crystal & symmetry & method & theoretical electronic band gap [eV] \\
\hline
Nb$_{4}$Co$_{4}$Si$_{3}$Ge & P-43m & HSE06 & 1.64 \\